Computed values

## HfPbSi2O7 (C2, No. 5)
r²SCAN shifted to the HSE06 gap with spin–orbit coupling results
refractive index at 589 nm (along c): 1.90
refractive index at 589 nm (along b): 1.95
refractive index at 589 nm (perpendicular to the bc plane): 1.98

## full-Heusler SnHfPd2
r2SCAN results
unscreened plasma energy of free electrons: 4.34 eV
lowest plasmon: 13.27 eV
sunlight absorbed by an opaque piece: 50 %
daylight through a 10 nm film: 29 %
mean interband ε2 from 800 to 2500 nm: 15